Computed values

Q: What does DFT-r2SCAN give for tantalum(III) nitride (TaN) (P-62m) (ε structure, shear loading along [0001] on (11-20), remaining stress components relaxed to zero)?
A: The shortest interatomic distance d(Ta–N) at the highest stress for pairs that were neighbours before straining is 2.04 angstrom and the length of the longest original Ta–N bond at the stress maximum is 2.48 angstrom.